Simulation summary

We ran DD-PBE0 on HSE06 geometries on O on N's site next to O on N's site in wurtzite AlN (space group P63mc) (charge +1, spin 1/2, about Cs symmetry, nucleus: Al with 4 N at 1.88 to 1.90 Å, 3.12 Å from the atom with the most spin) (remark: this charge is never the stable one) and found that its ²⁷Al quadrupolar coupling constant is 1.54 MHz and its spin density integrated over the atom's Voronoi cell is 0.010 electrons.

We ran DD-PBE0 on HSE06 geometries on the Ga_Al–V_Al center in corundum (aluminum(III) oxide) (charge -2, spin 1/2, about C1 symmetry, nucleus: Al with 6 O at 1.83 to 1.96 Å, 1.86 Å from the atom with the most spin) and found that its ²⁷Al quadrupolar coupling constant is -1.82 MHz and its spin density integrated over the atom's Voronoi cell is -0.008 electrons.